Calculated properties

compound; system; theory; remark; stable charge across the gap of amorphous InGaZn4O7 [e]
oxygen vacancy near the a-Al₂O₃/a-InGaZn₄O₇ interface; d = 2.1 Å from interface 2 into a-Al₂O₃, local coordination 3 × Al; HSE06 hybrid DFT; "one site in one model; shallow levels aren't counted; a nearby site is lower; a lower state of another sort isn't counted; a lower structure may be missing"; 2
substitutional aluminum (Al_Zn) near the interface in an amorphous HfO₂-on-InGaZn₄O₇ stack, both layers amorphous; within non-crystalline InGaZn₄O₇, 0.1 Å from interface no. 1; HISS; "one site in one model; shallow levels aren't counted"; 1